Computed values

LAK on r2SCAN geometries predicts that an H atom (of a hydroxyl; nearest O at 0.975 and 2.09 Å; its O has Zn at 2.04 Å (which has 6 O), Zn at 2.06 Å (4 O), In at 2.24 Å (6 O)) at interstitial H (charge +1; as a hydroxyl; nearest metals Zn at 2.4 Å, Zn at 2.5 Å, Ga at 2.6 Å, In at 2.8 Å and Zn at 2.8 Å) in a-InGaZnO₄ cooled at a rate of 270 × 10¹² K/s (remark: such values missed their lab check, which had only other elements; a learned potential made the glass; includes a lasting rearrangement of the glass) has a ²H quadrupole coupling constant C_Q of 0.266 MHz and an electric field gradient asymmetry parameter of 0.04.

HSE06 on r2SCAN geometries gives an H atom (neighbours In at 1.75 Å (which has 4 O); nearest O at 2.49 and 2.77 Å) at an O vacancy holding one H (charge -1; as H on metal; the missing O was bonded to 3 In; nearest metals Ga at 1.6 Å, In at 2.1 Å, In at 2.1 Å, In at 2.2 Å and In at 3.9 Å) in amorphous phase of In-Ga-Zn-O with 10:1:1 cation stoichiometry (remark: such values missed their lab check, which had only other elements; a learned potential made the glass; it may ionize in a larger cell; metals trap two of the electrons, and in HSE06 such forms are almost never as stable as charge +1) a ²H quadrupole coupling constant C_Q of 0.057 MHz and an electric field gradient asymmetry parameter of 0.08.